Q: What does optB88-vdW//rev-vdW-DF2 give for the reaction Rh(MeCp)* + O* → Rh(cyclo[C(CH2)CHCHCHCH])* + OH* on Rh(211) (remark: the same calculation in rev-vdW-DF2 missed its lab check)?
A: The ΔE‡ from the separately adsorbed reactants is 1.43 eV.

Q: What does r2SCAN+rVV10//rev-vdW-DF2 give for cyclo[CCCH2CH2CCCH2CH](ads) + O(ads) → cyclo[CCCH2CHCCCHCH2](ads) + OH(ads) on Ir(211) (remark: the same calculation in rev-vdW-DF2 missed its lab check)?
A: The ΔE‡ from the separately adsorbed reactants is 1.76 eV.

Task: estimate the rev-vdW-DF2 result for the reaction Ru(dmpd)2* + H* → Ru(dmpd)* + Hdmpd* on Ru(10-15) (Hdmpd: 2,4-dimethyl-1,3-pentadiene, dmpd: 2,4-dimethylpentadienyl) (remark: this method missed its lab check; only an estimate, as no saddle converged).
Answer: ΔE‡ from the separately adsorbed reactants 1.63 eV

Task: estimate the rev-vdW-DF2 result for the Langmuir–Hinshelwood step Zn(C2H5)(a) + H(a) → Zn(a) + C2H6(a) on the (110) face of Mo (remark: this method missed its lab check; only an estimate, as no saddle converged).
Answer: ΔE‡ from the separately adsorbed reactants 0.94 eV

Task: estimate the RPBE//rev-vdW-DF2 result for the elementary step C2H5* + O* → CH3CH* + OH* on W(110).
Answer: ΔE‡ from the separately adsorbed reactants 1.42 eV

Task: estimate the rev-vdW-DF2 result for the reaction RhF* + H* → Rh* + HF* on Al/Rh-terminated RhAl(110) (remark: this method missed its lab check; the saddle is only one stage's, and another may be higher; DFT didn't follow the whole path).
Answer: ΔE‡ from the separately adsorbed reactants 0.63 eV

Q: What does r2SCAN+rVV10//rev-vdW-DF2 give for the reaction Mo(Cp)* + H* → Mo* + CpH* on Si-terminated hexagonal MoSi2(10-11) (remark: the same calculation in rev-vdW-DF2 missed its lab check; only an estimate, as no saddle converged)?
A: The ΔE‡ from the separately adsorbed reactants is 3.37 eV.

Q: What does rev-vdW-DF2 give for the reaction Al(CH3)2* + TaCl5* → Al(CH3)2Cl* + TaCl4* on Al-terminated Al3Ta(110) (remark: this method missed its lab check)?
A: The ΔE‡ from the separately adsorbed reactants is 0.02 eV.

Q: What does optB88-vdW//rev-vdW-DF2 give for the reaction CH3C* + O* → CH2C* + OH* on Cu(111) (remark: the same calculation in rev-vdW-DF2 missed its lab check)?
A: The ΔE‡ from the separately adsorbed reactants is 0.87 eV.